Computed values

When one Ne atom in amorphous SnO2 (at one cell's bottleneck, in a ring of 6 Sn and 6 O atoms, centred 1.53 Å from the nearest atom of the undisturbed glass, closest contact Ne to O 2.14 Å) is calculated with r²SCAN+rVV10 (remark: a learned potential made the glass; bonds of the glass change), the hop distance over the barrier is 4.1 Å, the maximum net host-atom displacement Δr_max for the jump is 0.4 Å, the Em of that single hop from its higher-energy site (coarser settings) is 1.22 eV and the single-jump Ea from the more stable side (coarser settings) is 1.88 eV.